Li₄PbTiO₆ (space group C2) by r²SCAN+SOC → valence-band spin splitting Δ_v 21 meV, spin splitting Δ_CB 0.00 meV
aluminate sodalite Sr₄Al₆WO₁₆ (space group I4̄3m) by r²SCAN+SOC → valence-band spin splitting Δ_v 0.00 meV, spin splitting Δ_CB 0.00 meV
Ba₃Si₄As₆ (space group P2₁/m) by r²SCAN+SOC → valence-band spin splitting Δ_v 0.00 meV, k-linear spin-splitting coefficient of the valence band 0.00 eV Å, spin splitting Δ_CB 0.00 meV, spin-splitting coefficient α_CB 0.00 eV Å
TlAlCr₂O₈ (space group C2/m) by r²SCAN+SOC → valence-band spin splitting Δ_v 0.00 meV, k-linear spin-splitting coefficient of the valence band 0.00 eV Å, spin splitting Δ_CB 0.00 meV, spin-splitting coefficient α_CB 0.00 eV Å
AgGa(SeO4)2 (space group P-3) by r²SCAN+SOC → valence-band spin splitting Δ_v 0.00 meV, k-linear spin-splitting coefficient of the valence band 0.00 eV Å, spin splitting Δ_CB 0.00 meV, spin-splitting coefficient α_CB 0.00 eV Å
C₆H₁₈Cl₄N₂Pd (space group P1̄) by r²SCAN+SOC → valence-band spin splitting Δ_v 0.00 meV, k-linear spin-splitting coefficient of the valence band 0.00 eV Å, spin splitting Δ_CB 0.00 meV, spin-splitting coefficient α_CB 0.00 eV Å
C₂H₈N₄O₃ (space group P2₁/c) by r²SCAN+SOC → valence-band spin splitting Δ_v 0.00 meV, k-linear spin-splitting coefficient of the valence band 0.00 eV Å, spin splitting Δ_CB 0.00 meV, spin-splitting coefficient α_CB 0.00 eV Å
C19H15ClN4O (space group Cc) by r²SCAN+SOC → valence-band spin splitting Δ_v 0.00 meV, spin splitting Δ_CB 0.00 meV
Sr₂Ca₂Sb₂O (space group I4/mmm) by r²SCAN+SOC → valence-band spin splitting Δ_v 0.00 meV, k-linear spin-splitting coefficient of the valence band 0.00 eV Å, spin splitting Δ_CB 0.00 meV, spin-splitting coefficient α_CB 0.00 eV Å
SrAl2O4 (space group P63) by r²SCAN+SOC → valence-band spin splitting Δ_v 0.00 meV, spin splitting Δ_CB 0.00 meV
Ba₄AsPO (space group Cmcm) by r²SCAN+SOC → valence-band spin splitting Δ_v 0.00 meV, k-linear spin-splitting coefficient of the valence band 0.00 eV Å, spin splitting Δ_CB 0.00 meV, spin-splitting coefficient α_CB 0.00 eV Å
Li3At2Cl (space group Imm2) by r²SCAN+SOC → valence-band spin splitting Δ_v 0.00 meV, k-linear spin-splitting coefficient of the valence band 0.08 eV Å, spin splitting Δ_CB 0.00 meV, spin-splitting coefficient α_CB 0.06 eV Å
KBeCl₃ (space group C2/m) by r²SCAN+SOC → valence-band spin splitting Δ_v 0.00 meV, k-linear spin-splitting coefficient of the valence band 0.00 eV Å, spin splitting Δ_CB 0.00 meV, spin-splitting coefficient α_CB 0.00 eV Å
Na2ZnTiO4 (space group I-4) by r²SCAN+SOC → valence-band spin splitting Δ_v 0.00 meV, spin splitting Δ_CB 0.00 meV
C₄H₆N₄O₄ (space group P1̄) by r²SCAN+SOC → valence-band spin splitting Δ_v 0.00 meV, k-linear spin-splitting coefficient of the valence band 0.00 eV Å, spin splitting Δ_CB 0.00 meV, spin-splitting coefficient α_CB 0.00 eV Å
C₅H₁₂ClNO (space group P2₁/c) by r²SCAN+SOC → valence-band spin splitting Δ_v 0.00 meV, k-linear spin-splitting coefficient of the valence band 0.00 eV Å, spin splitting Δ_CB 0.00 meV, spin-splitting coefficient α_CB 0.00 eV Å
C₁₃H₁₈N₂O₂S (space group P1̄) by r²SCAN+SOC → valence-band spin splitting Δ_v 0.00 meV, k-linear spin-splitting coefficient of the valence band 0.00 eV Å, spin splitting Δ_CB 0.00 meV, spin-splitting coefficient α_CB 0.00 eV Å
NaZn(SO₄)F (space group C2/c) by r²SCAN+SOC → valence-band spin splitting Δ_v 0.00 meV, k-linear spin-splitting coefficient of the valence band 0.00 eV Å, spin splitting Δ_CB 0.00 meV, spin-splitting coefficient α_CB 0.00 eV Å
NbTeS₄ (space group P1̄) by r²SCAN+SOC → valence-band spin splitting Δ_v 0.00 meV, k-linear spin-splitting coefficient of the valence band 0.00 eV Å, spin splitting Δ_CB 0.00 meV, spin-splitting coefficient α_CB 0.00 eV Å
SrYCoO4 (space group Aem2) by r²SCAN+SOC → valence-band spin splitting Δ_v 7 meV, spin splitting Δ_CB 0.00 meV, spin-splitting coefficient α_CB 0.05 eV Å
C₁₆H₁₁F₃N₂O₃ (space group P1̄) by r²SCAN+SOC → valence-band spin splitting Δ_v 0.00 meV, k-linear spin-splitting coefficient of the valence band 0.00 eV Å, spin splitting Δ_CB 0.00 meV, spin-splitting coefficient α_CB 0.00 eV Å
Fr₄HBr₃ (space group Cmmm) by r²SCAN+SOC → valence-band spin splitting Δ_v 0.00 meV, k-linear spin-splitting coefficient of the valence band 0.00 eV Å, spin splitting Δ_CB 0.00 meV, spin-splitting coefficient α_CB 0.00 eV Å
Cs₂Li₂HfS₄ (space group C2/m) by r²SCAN+SOC → valence-band spin splitting Δ_v 0.00 meV, k-linear spin-splitting coefficient of the valence band 0.00 eV Å, spin splitting Δ_CB 0.00 meV, spin-splitting coefficient α_CB 0.00 eV Å
RbAuSe (space group Cmcm) by r²SCAN+SOC → valence-band spin splitting Δ_v 0.00 meV, k-linear spin-splitting coefficient of the valence band 0.00 eV Å, spin splitting Δ_CB 0.00 meV, spin-splitting coefficient α_CB 0.00 eV Å
CsK₂ScCl₆ (space group R3) by r²SCAN+SOC → valence-band spin splitting Δ_v 13 meV, k-linear spin-splitting coefficient of the valence band 0.09 eV Å, spin splitting Δ_CB 0.00 meV
Ca₉O₂F₁₄ (space group P3̄) by r²SCAN+SOC → valence-band spin splitting Δ_v 0.00 meV, k-linear spin-splitting coefficient of the valence band 0.00 eV Å, spin splitting Δ_CB 0.00 meV, spin-splitting coefficient α_CB 0.00 eV Å
TlThF₅ (space group P2₁/c) by r²SCAN+SOC → valence-band spin splitting Δ_v 0.00 meV, k-linear spin-splitting coefficient of the valence band 0.00 eV Å, spin splitting Δ_CB 0.00 meV, spin-splitting coefficient α_CB 0.00 eV Å
Fr₂Zr(PO₄)₂ (space group P3̄m1) by r²SCAN+SOC → valence-band spin splitting Δ_v 0.00 meV, k-linear spin-splitting coefficient of the valence band 0.00 eV Å, spin splitting Δ_CB 0.00 meV, spin-splitting coefficient α_CB 0.00 eV Å
Al₂Te₂Se (space group Imm2) by r²SCAN+SOC → valence-band spin splitting Δ_v 8 meV, k-linear spin-splitting coefficient of the valence band 0.37 eV Å, spin splitting Δ_CB 0.00 meV
CsAgCdF₆ (space group Imma) by r²SCAN+SOC → valence-band spin splitting Δ_v 0.00 meV, k-linear spin-splitting coefficient of the valence band 0.00 eV Å, spin splitting Δ_CB 0.00 meV, spin-splitting coefficient α_CB 0.00 eV Å
CuInZrSe₂S (space group Cmcm) by r²SCAN+SOC → valence-band spin splitting Δ_v 0.00 meV, k-linear spin-splitting coefficient of the valence band 0.00 eV Å, spin splitting Δ_CB 0.00 meV, spin-splitting coefficient α_CB 0.00 eV Å
C10H12N2O4Zn (space group P2/c) by r²SCAN+SOC → valence-band spin splitting Δ_v 0.00 meV, k-linear spin-splitting coefficient of the valence band 0.00 eV Å, spin splitting Δ_CB 0.00 meV, spin-splitting coefficient α_CB 0.00 eV Å